Computed values

Cs2RbI3 in #164 by HSE06 -> calculated VBM–CBM gap 4.95 eV